Simulation summary

According to PET-MAD-S 1.6 (machine-learned potential), Ga2AlSbAs2 (Cm, #8) (-2% (001) biaxial strain) has an energy difference ΔE with respect to the unstrained lattice of 7.419 meV per atom and an avg. in-plane stress (+ = tension) of -2.412 GPa. According to DFT (PBEsol), NaAgLi2H8N4 (C2, #5) (uniaxial strain ε = +2.4% along [001]) has an energy difference ΔE with respect to the unstrained lattice of 0.145 meV per atom and a σ_uniaxial (tensile > 0) of 0.345 GPa. At the SevenNet-l3i5 (machine-learned potential) level, ordered SrHf0.5Zr0.5O3 (P4/mcc, #124) (+0.75% (001) biaxial strain) shows an energy difference ΔE with respect to the unstrained lattice of 1.377 meV per atom and an avg. in-plane stress (+ = tension) of 2.057 GPa. According to PBE+D3(BJ), HfPtSe4 (C2/m, #12) (+2.4% (100) biaxial strain) has an energy difference ΔE with respect to the unstrained lattice of 8.124 meV per atom and an avg. in-plane stress (+ = tension) of 2.428 GPa. According to PET-OMat-S (machine-learned potential), shcherbinaite (vanadium(V) oxide) (+1% (100) biaxial strain) (remark: doubtful: it relaxed to a cell whose proportions differ from the given one's by over 8%) has an energy difference ΔE with respect to the unstrained lattice of 0.688 meV per atom and an avg. in-plane stress (+ = tension) of 0.767 GPa. At the MACE-MPA-0 (machine-learned potential) level, Ga6P4SbAs (Pm, #6) (-3.6% (001) biaxial strain, out-of-plane dimension fixed) shows an energy difference ΔE with respect to the unstrained lattice of 33.56 meV per atom and an avg. in-plane stress (+ = tension) of -7.121 GPa. According to PET-OMat-S (machine-learned potential), zinc blende gallium bismuthide (uniaxial strain ε = +1.6% along [001]) has an energy difference ΔE with respect to the unstrained lattice of 1.083 meV per atom and a σ_uniaxial (tensile > 0) of 0.599 GPa. At the PET-OMAD-S+D3(BJ) (machine-learned potential) level, Al4P3As (Amm2) (+2.4% uniaxial strain along [010]) shows an energy difference ΔE with respect to the unstrained lattice of 3.740 meV per atom and a σ_uniaxial (tensile > 0) of 2.483 GPa. At the MACE-MPA-0+D3(BJ) (machine-learned potential) level, MnReS4 (P-1, #2) (uniaxial strain ε = -0.75% along [001]) shows an energy difference ΔE with respect to the unstrained lattice of 0.497 meV per atom and a σ_uniaxial (tensile > 0) of -1.222 GPa. At the MACE-MPA-0 (machine-learned potential) level, Fe5CoPtNi (P4/mmm, #123) (uniaxial strain ε = +1.6% along [010]) shows an energy difference ΔE with respect to the unstrained lattice of 0.834 meV per atom and a σ_uniaxial (tensile > 0) of 1.324 GPa. According to PET-OMat-S (machine-learned potential), Pt4S3Se3Te2 (Pm) (-0.8% uniaxial strain along [010]) (remark: doubtful: it relaxed to a cell whose proportions differ from the given one's by over 8%) has an energy difference ΔE with respect to the unstrained lattice of 0.376 meV per atom and a σ_uniaxial (tensile > 0) of -0.682 GPa. At the PBE+D3(BJ) level, β-indium monoselenide (+0.8% (0001) biaxial strain) shows an energy difference ΔE with respect to the unstrained lattice of 0.849 meV per atom and an avg. in-plane stress (+ = tension) of 0.577 GPa. At the DFT (PBE) level, Cu6GaBi (P-6m2, #187) (-1% (0001) biaxial strain) (remark: doubtful) shows an energy difference ΔE with respect to the unstrained lattice of 1.082 meV per atom. According to EAM (force field), β-nickel monoaluminide (uniaxial [001] strain of +3.6%, laterally clamped) has an energy difference ΔE with respect to the unstrained lattice of 7.868 meV per atom and a σ_uniaxial (tensile > 0) of 5.957 GPa. According to GFN1-xTB (tight binding), gallium(III) phosphide (R-3m, #166) (+2% (11-20) biaxial strain) has an energy difference ΔE with respect to the unstrained lattice of 7.689 meV per atom and an avg. in-plane stress (+ = tension) of 2.549 GPa. According to PET-OMat-S (machine-learned potential), Zr3S4 (Cmmm, #65) (+3% (100) biaxial strain) has an energy difference ΔE with respect to the unstrained lattice of 17.88 meV per atom and an avg. in-plane stress (+ = tension) of 4.614 GPa. At the PET-OMAD-S (machine-learned potential) level, 4H-barium ruthenate (P63/mmc, #194) (+1.5% (0001) biaxial strain) shows an energy difference ΔE with respect to the unstrained lattice of 4.276 meV per atom and an avg. in-plane stress (+ = tension) of 3.337 GPa. According to PET-OMAD-S (machine-learned potential), ordered Ba0.5Ca0.5TiO3 (Fm-3m, #225) (+3% (110) biaxial strain, out-of-plane dimension fixed) has an energy difference ΔE with respect to the unstrained lattice of 26.50 meV per atom and an avg. in-plane stress (+ = tension) of 11.05 GPa. According to DFT (PBE), Hg2ZnTe3 (C2) (+1% biaxial strain in the (001) plane) has an energy difference ΔE with respect to the unstrained lattice of 0.649 meV per atom and an avg. in-plane stress (+ = tension) of 0.353 GPa. At the CHGNet 0.3.0 (machine-learned potential) level, Hf4C3N (Pm-3m, #221) (+0.8% (001) biaxial strain) shows an energy difference ΔE with respect to the unstrained lattice of 2.367 meV per atom and an avg. in-plane stress (+ = tension) of 3.320 GPa. At the DFT (PBE) level, ordered Sc0.75Al0.25N (R-3m, #166) (uniaxial [11-20] strain of -1.5%, laterally clamped) shows an energy difference ΔE with respect to the unstrained lattice of 3.391 meV per atom and a σ_uniaxial (tensile > 0) of -6.537 GPa. According to DFT (PBE), Cr3P (I-42m, #121) (-3% (110) biaxial strain) (remark: doubtful) has an energy difference ΔE with respect to the unstrained lattice of 33.05 meV per atom. According to MACE-MPA-0 (machine-learned potential), BaMnSb2 (I4/mmm) (+3% biaxial strain in the (001) plane) has an energy difference ΔE with respect to the unstrained lattice of 9.788 meV per atom and an avg. in-plane stress (+ = tension) of 1.637 GPa. At the DFT (PBE) level, Zn2Hg2S3Se (Pmm2) (+0.8% uniaxial strain along [100]) shows an energy difference ΔE with respect to the unstrained lattice of 0.269 meV per atom and a σ_uniaxial (tensile > 0) of 0.466 GPa. At the r2SCAN+D4 level, trigonal Te (P3121) (+2% uniaxial strain along [1-100], other dimensions held) shows an energy difference ΔE with respect to the unstrained lattice of 1.078 meV per atom and a σ_uniaxial (tensile > 0) of 0.471 GPa. According to PET-OMat-S (machine-learned potential), a two-dimensional (2D) nanosheet of V3GeSe8 (in-plane εxx = εyy = +2.4%) has an energy difference ΔE with respect to the unstrained lattice of 8.378 meV per atom and a mean normal membrane stress (tension positive) of 1.536 N/m. At the PET-MAD-S 1.6 (machine-learned potential) level, PbSnSSe (R3m, #160) (+1.6% (0001) biaxial strain) shows an energy difference ΔE with respect to the unstrained lattice of 2.780 meV per atom and an avg. in-plane stress (+ = tension) of 1.037 GPa. At the DFT (LDA) level, ordered Zn2Ge0.5Si0.5O4 (I-4, #82) ([001], [100] shear strain component = +3.6%) shows an energy difference ΔE with respect to the unstrained lattice of 2.718 meV per atom and a tangential stress of 2.167 GPa. At the PET-OMat-S (machine-learned potential) level, NbWAs2P2 (Cm, #8) (uniaxial strain ε = +3% along [001]) shows an energy difference ΔE with respect to the unstrained lattice of 9.430 meV per atom and a σ_uniaxial (tensile > 0) of 6.234 GPa. According to DFT (PBEsol), ordered In0.5Ga0.5P0.5Sb0.5 (Cm, #8) (uniaxial [001] strain of -2.4%, laterally clamped) has an energy difference ΔE with respect to the unstrained lattice of 4.404 meV per atom and a σ_uniaxial (tensile > 0) of -2.135 GPa. At the DFT (r2SCAN) level, Cu2ZnGeTe4 (I-42m, #121) (+1% (001) biaxial strain) shows an energy difference ΔE with respect to the unstrained lattice of 1.061 meV per atom and an avg. in-plane stress (+ = tension) of 0.661 GPa. According to WC, ordered In0.4Ga0.6P0.2Sb0.8 (R3m, #160) (-3% (10-10) biaxial strain, out-of-plane dimension fixed) has an energy difference ΔE with respect to the unstrained lattice of 21.43 meV per atom and an avg. in-plane stress (+ = tension) of -4.136 GPa.